First-principles data

Calculations on AlAuSr (#194) with r2SCAN yield a plasma frequency ω_p of 5.58 eV, a root-mean-square Fermi velocity of 7.01 ×10⁵ m/s, a ρλ of 12.0 ×10⁻¹⁶ Ω m², a min. plasma freq. of 4.88 eV, a largest principal value of ω_p of 5.91 eV and a product of bulk resistivity and mean free path (ρ_0λ) along the optimal axis of 11.3 ×10⁻¹⁶ Ω m². With r2SCAN, we obtain for Sn3InMg5 (#193) an interband ε_2 at 0.5 eV of 127, an interband ε_2 at 0.75 eV of 110, an interband ε_2 at 1 eV of 76, an interband ε_2 at 1.25 eV of 60, an interband ε_2 at 1.5 eV of 43 and an interband ε_2 at 2 eV of 27. With r2SCAN, we obtain for Mo4WV8 (#8) an average partial charge on vanadium by Bader partitioning of 0.38 e, an average partial charge on tungsten by Bader partitioning of -0.71 e and an average partial charge on molybdenum by Bader partitioning of -0.58 e. Calculations on ordered Mg0.5Cd0.5Te (#115) with r2SCAN+rVV10 shifted to the HSE06 gap yield an ordinary refractive index at 589 nm of 2.69 and a refractive index along the c axis at 589 nm of 2.68. Calculations on Ag3HfF9 (Cc) with r2SCAN yield a mean Bader atomic volume of silver of 16.9 Å^3, a mean Bader atomic volume of hafnium of 9.8 Å^3 and a mean Bader atomic volume of fluorine of 13.1 Å^3. With r2SCAN+rVV10, we obtain for C20H8N2S4 (#4) a hole effective mass along [010] of 3.8 m_e. With r2SCAN, we obtain for Sr2Rh2Sn (Fdd2) a density of states at the Fermi level with spin-orbit coupling of 0.62 per eV per atom. With r2SCAN, we obtain for FeSrBaO4 (#63) a mean Fe spin magnetic moment including the spin polarization it induces of 3.85 Bohr magnetons. Calculations on AuPt3B (#12) with r2SCAN yield an elastic modulus c11 of 335 GPa, an elastic modulus c12 of 207 GPa, an elastic modulus c13 of 136 GPa, an elastic modulus c22 of 313 GPa, an elastic modulus c23 of 145 GPa and an elastic modulus c33 of 343 GPa. With r2SCAN+U, we obtain for Np2YO6 (#2) a fully spin-polarised energy range at the top of the valence band of 1.44 eV and an onset of opposite-spin states above the bottom of the conduction band of 0.93 eV. With r2SCAN, we obtain for Sr8In2Ge (C2/m) a mean atomic volume of 39.7 Å^3/atom. Calculations on ordered Rb0.5K1.5NaBi (#156) with r2SCAN+rVV10 yield an ab-plane effective electron mass of 0.10 m_e and an electron m* (∥ c) of 0.14 m_e. Calculations on C10H4Br2N4S4 (#14) with r2SCAN+rVV10 yield a formation enthalpy of 0.22 eV/atom. Calculations on YS2Cl2 (#2) with r2SCAN + spin-orbit coupling yield a r2SCAN band gap with spin-orbit coupling of 1.68 eV. With r2SCAN+rVV10, we obtain for ScInO2Cl2 (Pmm2) a number of 2p electrons per oxygen atom in filled states of 5.0, a mean energy of the filled oxygen 2p states measured from the valence band edge of -1.96 eV, a number of 3p electrons per chlorine atom in filled states of 5.4 and a mean energy of the filled chlorine 3p states measured from the valence band edge of -1.48 eV. Calculations on Sc4CO2N (#139) with r2SCAN yield an average partial charge on scandium by Bader partitioning of 1.79 e, an average partial charge on carbon by Bader partitioning of -2.19 e, an average partial charge on oxygen by Bader partitioning of -1.51 e and an average partial charge on nitrogen by Bader partitioning of -1.94 e. With r2SCAN, we obtain for IrBi2O6 (#136) a density of states at the Fermi level with spin-orbit coupling of 0.20 per eV per atom. With r2SCAN + spin-orbit coupling, we obtain for C10H10N2O3 (#4) a spin splitting of the valence band of 0.00 meV and a spin-splitting energy ΔE (CB) of 0.00 meV. With r2SCAN, we obtain for LaPtGa2Si (I4mm) an interband ε_2 at 3 eV of 14 and an interband ε_2 at 5 eV of 8.1. Calculations on In2AlAs3 (I-4m2) with r2SCAN+rVV10 yield an indium electric field gradient (V_zz) of -1.91 ×10²¹ V/m², an electric field gradient asymmetry η at the indium nucleus of 0.17, an absolute value of eQV_zz/h at the indium nucleus of 35.6 MHz, a max. NQR freq. (In) of 5.93 MHz, an aluminum electric field gradient (V_zz) of 0.88 ×10²¹ V/m² and an electric field gradient asymmetry η at the aluminum nucleus of 0.00. With r2SCAN+rVV10, we obtain for In10PtS10 (#55) a number of 5d electrons per platinum atom in filled states of 8.9, a mean energy of the filled platinum 5d states measured from the valence band edge of -2.99 eV, a number of 5s electrons per indium atom in filled states of 1.1, a mean energy of the filled indium 5s states measured from the valence band edge of -4.83 eV, a number of 5p electrons per indium atom in filled states of 1.5 and a number of 3p electrons per sulfur atom in filled states of 4.6. Calculations on Al4Pd8Ca (#139) with r2SCAN yield an unscreened intraband plasma energy of 4.52 eV, a minimum principal-axis bare plasma energy ħω_p,min of 4.43 eV, a localized surface plasmon resonance quality factor −ε_1/ε_2 at 633 nm of 0.56, a solar absorptance at zero transmittance of 35 %, a visible light transmittance of a 10 nm film of 31 % and a hyperbolic bandwidth of 0.00 eV. Calculations on NaAsSe3 (#4) with r2SCAN+rVV10 yield an electron density-of-states effective mass of 0.41 m_e, a conduction band effective density of states N_c at 300 K of 6.6e+18 per cm³, an energy separation to the next conduction band of 0.68 eV, a hole effective mass of 1.6 m_e, a density of states effective mass of holes of 4.4 m_e and a valence band effective density of states N_v at 300 K of 2.3e+20 per cm³. With r2SCAN, we obtain for Y7Ta3O18 (P-1) a splitting of the top two valence bands of 0.04 eV. With r2SCAN, we obtain for Au3GeBi2 (#44) an abs. cross section per particle volume (small sphere in water, 400–700 nm) of 10 μm²/μm³ and an abs. cross section per particle volume (small sphere in water, 700–1350 nm) of 2.6 μm²/μm³. Calculations on CdBiKCl6 (#163) with r2SCAN shifted to the HSE06 gap + spin-orbit coupling yield an ordinary refractive index at 589 nm of 1.95 and a refractive index along the c axis at 589 nm of 1.91. Calculations on RuTa5 (#12) with r2SCAN yield a shortest Ta–Ru distance of 2.77 angstrom and a shortest Ta–Ta distance of 2.80 angstrom. With r2SCAN, we obtain for NbTi3C2P2 (#156) a real relative permittivity (n² − k²) at 633 nm of 5.5 and an imaginary part of the relative permittivity at 633 nm of 19. With r2SCAN, we obtain for CuOsF7 (Imma) an E_coh (SOC) of 3.92 eV/atom. Calculations on ordered Ba0.25Sr0.75CoO3 (#1) with r2SCAN+U yield a formation energy relative to the convex hull of 8 meV per atom and a crystal density of 5.48 g cm⁻³. With r2SCAN, we obtain for KH3FPO4 (#14) a potassium electric field gradient (V_zz) of 1.48 ×10²¹ V/m², an electric field gradient asymmetry η at the potassium nucleus of 0.93, an absolute value of eQV_zz/h at the potassium nucleus of 2.16 MHz, a max. NQR freq. (K) of 1.23 MHz, a phosphorus electric field gradient (V_zz) of -3.00 ×10²¹ V/m² and an electric field gradient asymmetry η at the phosphorus nucleus of 0.92. With r2SCAN, we obtain for Ta5Ge3C (P63/mcm) an average partial charge on tantalum by Bader partitioning of 1.12 e, an average partial charge on germanium by Bader partitioning of -1.24 e and an average partial charge on carbon by Bader partitioning of -1.86 e.